First-principles data

crystal; space group; case; method; remark; result; experimental value
AgInSeS; I212121; -; PBE0@PBE; -; computed lowest direct band-gap energy E_dir 1.844 eV; -
β-trisilicon tetranitride; -; pressure: 2 GPa; GGA-PBE; -; "a 7.639 Å; unit cell dimension c 2.918 Å; D_calc 3.160 g/cm^3; nearest-neighbor distance averaged over all atoms 1.740 Å; minimum first-shell coordination distance d_min of N 1.737 Å; longest N bond length in the first coordination shell 1.743 Å"; Si3N4 (β, P63/m) at ambient pressure: a = 7.608, c = 2.91 Å, density 3.2 g/cm³ (whisker)
Fe2PtPd; P4/mmm; -3% biaxial strain in the (100) plane; GGA-PBE; -; "density of states within about 0.2 eV of the Fermi energy 0.627 states/eV per atom; mean magnitude of the group velocity on the Fermi surface 4.168 10⁵ m/s; spin polarization near the Fermi level -49.19 %; maximum atom-resolved spin moment 2.893 μ_B"; -
Cd₂Mn₂Nb₂O₉; P3̄c1; -; PBE+U; -; mean atomic volume 12.9 A^3/atom; -
PtSe₂Te₂Ti; -; sheet, uniaxial Δa/a0 = +2%, with a the shortest lattice vector; DFT-LDA; -; computed energy band gap 0.00 eV; -
O₆TiZn₂Zr; C2/m; -; rigid-ion Morse (force field); -; mean atomic volume 12.4 A^3/atom; -
SiGe; P1; -; GGA-PBE; -; "a 5.810 Å; b 5.943 Å; unit cell dimension c 5.944 Å; D_calc 4.211 g/cm^3; nearest-neighbor distance averaged over all atoms 2.410 Å; minimum first-shell coordination distance d_min of Ge 2.426 Å"; -
BaSrSn2Se6; Imm2; -; BLYP; -; mean atomic volume 32.7 A^3/atom; -
AlCNb₂ MAX phase; -; -; r²SCAN; -; mean atomic volume 14.5 A^3/atom; -
Ge₆Si₅Sn; Pm; uniaxial [100] strain of +1.6%; GGA-PBE; -; mean atomic volume 23.3 A^3/atom; -
CoNi3Si8; Pmmm; -; GFN1-xTB (tight binding); -; mean atomic volume 14.5 A^3/atom; -
CaKNbO₆Pb; F4̄3m; -; GGA-PBEsol; doubtful; hole conductivity effective mass (directional harmonic mean) 1.421 m_e; -
Ge₂NbSi₆Ti₂Zr; C222; (010)-plane biaxial strain: +0.8%; GGA-PBEsol; -; "a 4.937 Å; b 8.670 Å; unit cell dimension c 8.494 Å; D_calc 5.422 g/cm^3; nearest-neighbor distance averaged over all atoms 2.582 Å; minimum first-shell coordination distance d_min of Nb 2.603 Å"; -
AlCo₈Ta₃; R3m; pressure: 15 GPa; PET-OMat-S (machine-learned potential); -; mean atomic volume 11.7 A^3/atom; -
FeO₁₂Pb₄RuTa₂; I4/mmm; -; GGA-PBEsol; -; "a 5.631 Å; unit cell dimension c 16.06 Å; D_calc 10.04 g/cm^3; nearest-neighbor distance averaged over all atoms 2.114 Å"; -
AgHf₂In; P4mm; -; PET-OMat-S (machine-learned potential); -; "Voigt–Reuss–Hill shear modulus 35.22 GPa; polycrystalline Young's modulus (Hill) 93.02 GPa; c11 140.7 GPa; c12 39.70 GPa; c13 78.02 GPa; c33 105.5 GPa"; -